Calculated properties

r2SCAN+rVV10 gives In4As3Te (I-42m) a R(450 nm) of 36 %, a R(550 nm) of 31 %, a R(633 nm) of 24 % and a R(650 nm) of 23 %. r2SCAN meta-GGA gives Ni9SnGe2 (P4/mmm) a R(450 nm) of 57 %, a R(550 nm) of 67 %, a R(633 nm) of 71 % and a R(650 nm) of 72 %. r2SCAN meta-GGA predicts that SnZn6Ag6 (Immm) has a R(450 nm) of 75 %, a R(550 nm) of 76 %, a R(633 nm) of 76 % and a R(650 nm) of 76 %. r2SCAN meta-GGA predicts that In5Y4Ba (P4/mmm) has a R(450 nm) of 59 %, a R(550 nm) of 59 %, a R(633 nm) of 60 % and a R(650 nm) of 60 %. r2SCAN meta-GGA predicts that Ni2BeSi2 (P-3m1) has a R(450 nm) of 46 %, a R(550 nm) of 40 %, a R(633 nm) of 40 % and a R(650 nm) of 40 %. r2SCAN meta-GGA predicts that CuAgAu2 (I4/mmm) has a R(450 nm) of 43 %, a R(550 nm) of 65 %, a R(633 nm) of 82 % and a R(650 nm) of 86 %. r2SCAN meta-GGA predicts that Ga2Pd2ZrMg (P-3m1) has a R(450 nm) of 49 %, a R(550 nm) of 44 %, a R(633 nm) of 46 % and a R(650 nm) of 48 %. r2SCAN meta-GGA gives Cu4Ni2Ca (I4/mmm) a R(450 nm) of 55 %, a R(550 nm) of 58 %, a R(633 nm) of 58 % and a R(650 nm) of 58 %. r2SCAN meta-GGA predicts that Y5Si3H (P6_3/mcm) has a R(450 nm) of 48 %, a R(550 nm) of 44 %, a R(633 nm) of 42 % and a R(650 nm) of 42 %. r2SCAN meta-GGA predicts that ZnNi3Zr2 (P6_3/mmc) has a R(450 nm) of 59 %, a R(550 nm) of 65 %, a R(633 nm) of 64 % and a R(650 nm) of 63 %. r2SCAN meta-GGA predicts that Sn4PtY (Cmcm) has a R(450 nm) of 63 %, a R(550 nm) of 63 %, a R(633 nm) of 65 % and a R(650 nm) of 65 %. r2SCAN+rVV10 gives IrSr2N (P4/mmm) a R(450 nm) of 41 %, a R(550 nm) of 48 %, a R(633 nm) of 42 % and a R(650 nm) of 41 %.